WC run on Pb3S2Se (P21/m), (010) facet, 8.4 Å thin film finished: ionization energy = 4.51 eV
PBEsol run on ordered K0.5Na0.5TlO (Cm), (010) facet, 5.3 Å thin film finished: ionization energy = 3.39 eV
r²SCAN+D3(BJ)-ATM run on CuC4N2H4Cl2, Zn substituting for Cu in a sheet, 1 in 4 finished: ionization energy = 5.86 eV
HSE12 run on BeZnTe2 (Pna21), (010) surface, 8.2 Å film finished: ionization energy = 6.13 eV
r²SCAN run on NaSrAs (F-43m), (110) facet, 10.1 Å thin film finished: ionization energy = 3.64 eV
r²SCAN run on LiN3 (R-3m), (11-20) facet, 6.5 Å thin film finished: ionization energy = 6.35 eV
HSE06 run on Cd3S2Te (P3m1), (11-20) facet, 8.5 Å thin film finished: ionization energy = 6.08 eV
r²SCAN+D4 run on Al2B3P4As (R3m), (11-20) facet, 6.9 Å thin film finished: ionization energy = 5.59 eV